Calculated properties

* hydroxyl-covered (0001) face of alpha-Al2O3 bearing 15.3 bridged OH groups per square nanometre, O atom (in AlClHO; bonded to H and Al; accepting an H bond from O) of the adsorbed product of the step O-AlCl2* + H2O → O-AlCl(OH)* + HCl (earlier: AlCl3 monomer binds at O-H and loses Cl as HCl), adsorbate coverage of 0.73 per nm²: HSE06 ΔSCF on r2SCAN+rVV10 geometries (remark: not checked against measurements; the product may have lower forms) core-level O 1s binding-energy shift (relative to O bonded to 2 H in gaseous H2O) -4.73 eV